Crystal; Symmetry; Theory; Formation energy from the elements [eV atom⁻¹]
AsMg2O12Sb3; #35; GGA-PBEsol; -1.75